Computed values

When a Ga atom (with a share of the trapped electrons; neighbours O at 1.79, 1.97 and 1.99 Å; nearest metal Ga at 2.44 Å; 1.23 Å from the defect) at an O vacancy (charge 0; the missing O was bonded to 2 Ga and 1 Zn; nearest metals Ga at 1.2 Å, Ga at 1.5 Å, Zn at 2.7 Å, Ga at 3.5 Å and Zn at 3.6 Å) in amorphous GaZnO_x (Ga/Zn = 2/1) is calculated with r2SCAN (remark: such values missed their lab check; a learned potential made the glass; includes a lasting rearrangement of the glass), the quadrupole interaction constant C_Q of the ⁷¹Ga nucleus is -39.2 MHz and the η (EFG) is 0.05. When the band of the O-H stretch of OH bonded to Si (one mode per cell) at the reacting site after the step In-O-H* + HfCl4 → In-O-HfCl3* + HCl (earlier: InMe3 binds at O-H and loses Me as CH4, then H2O replaces the grafted group's Me with OH, releasing CH4 (twice)) on α-cristobalite SiO2(101) with 4.9 single silanols per nm² (1.6 nm² cell) is calculated with PBEsol (remark: not checked against measurements; another conformer than in r2SCAN+rVV10; the product may have lower forms; rough, from few k-points), the sum of the two in-plane components of the infrared intensity per cell is 220 km/mol. When La_Hf–Sn_Hf in monoclinic HfO₂ in P2₁/c (charge 0, spin 1/2, about C1 symmetry, nucleus: O with 3 Hf at 2.05 to 2.12 Å, 2.7 Å from the atom with the most spin) is calculated with DD-PBE0 on HSE06 geometries, the Fermi contact hyperfine coupling a_iso of ¹⁷O is -5.21 MHz, the A_dip(¹⁷O) (A∥ = A_iso + 2A_dip) is -4.60 MHz, the nuclear quadrupole coupling constant of ¹⁷O is 0.68 MHz and the integrated spin magnetization in the atom's Voronoi volume is 0.025 electrons. We ran r²SCAN on PBEsol geometries on germanium atoms randomly occupying iridium lattice sites in Ir in Fm3̄m (12.0 defects per 100 lattice sites) and found that its electronic density of states at the Fermi energy, N(EF) is 0.80 states/(eV atom). We ran r²SCAN + T-matrix and Boltzmann transport on Re on Si's site in 4H-SiC in P63mc (4H polytype, hexagonal (h) Si site, charge +1, 2 unpaired electrons, no free-carrier scattering, 1e20 defects/cm³) (remark: this method missed its lab check on dopants that give free carriers; the defect's scattering is probably a little low; leaves out scattering by the defect's spin or reorientation) and found that its 300 K lattice thermal conductivity k⊥c is 141 W/mK and its lattice thermal conductivity along the c axis at 300 K is 123 W/mK. When the reaction Ti(CH3)2(Cp)* → Ti(CH3)2* + (Cp)* on Si/Ti-terminated Ti5Si3(0001) is calculated with RPBE//rev-vdW-DF2 (remark: this method puts whole depositions too far uphill; the program warned about an electronic state), the reaction energy for separately adsorbed reactants and products is -0.20 eV. We ran RPBE//r²SCAN+rVV10 on the clean Pd(111) surface after uptake of 22.9 F atoms/nm² (cell area 0.79 nm²) (remark: a rebuilt layer, which a real surface needn't reach; r2SCAN+rVV10 missed its lab check on level shifts; r2SCAN+rVV10's magnetism here may be an artefact) and found that its work function Φ is 5.93 eV and its modification-induced work function change, ΔΦ is 0.90 eV. We ran rev-vdW-DF2 on the transfer of one hydrogen atom from Ni(CH₂CHCH₂)₂* to the surface, leaving Ni(CH₂CHCH₂)(CH₂CHCH)*, on I-modified NiSi(111) (Ni/Si-terminated, 5.2 preadsorbed I/nm²) (A = 1.16 nm²) (remark: the layer rearranges into a higher form than its reference, and a lower one may exist) and found that its transition-state C–H bond length for the bond being broken is 1.53 Å, its rigid-slab imaginary frequency at the first-order saddle point, given as a positive number is 900 cm-1, its net Bader charge of the adsorbate at the transition state is -1.54 e and its ΔZPE‡ (forward) is -0.22 eV. When gaseous As(NH2)(OtBu)2 (name: aminobis(tert-butoxy)arsine) is calculated with G0W0@ωB97X-D3(BJ)//ωB97X-D3(BJ) (remark: not checked against measurements), the ionisation energy of occupied level 20, counted from the highest, degenerate levels grouped is 22.4 eV, the ionisation energy of occupied level 21, counted from the highest, degenerate levels grouped is 24.8 eV, the ionisation energy of occupied level 22, counted from the highest, degenerate levels grouped is 26.7 eV, the ionisation energy of occupied level 23, counted from the highest, degenerate levels grouped is 30.0 eV and the ionisation energy of occupied level 24, counted from the highest, degenerate levels grouped is 30.7 eV. We ran HSE06 (relaxed in HSE06) on H interstitial in amorphous In-Sn-O (In:Sn = 9:1) (mean value over samples) (remark: a learned potential made the glass; not checked against measurements; the RPA puts such levels lower in energy) and found that its depth of the (+1/-1) level below the conduction band edge with each charge state at its most stable site and only the hydride counted at -1 is -1.43 eV. We ran HSE06 on Zn on Sn's site in rutile SnO2 in P42/mnm (charge +1, spin 3/2, about Cs symmetry, nucleus: Sn with 6 O at 2.00 to 2.16 Å, 2.16 Å from the atom with the most spin, mean of 2 alike) (remark: a lower, rearranged state exists) and found that its integrated spin magnetization in the atom's Voronoi volume is -0.006 electrons, its l = 0 projected spin population in the atom's PAW sphere is -0.004 electrons, its l = 1 component of the spin population in the atom's PAW sphere is -0.007 electrons, its integrated d spin density inside the atomic PAW sphere is -0.002 electrons and its f component of the site's PAW-sphere spin magnetisation is 0.001 electrons. We ran r²SCAN with HSE06 band edges on Gd_Zn in ZnSe (remark: this method missed its lab check) and found that its highest stable charge state is 1 e and its lowest value of q among the stable charge states is 0.00 e.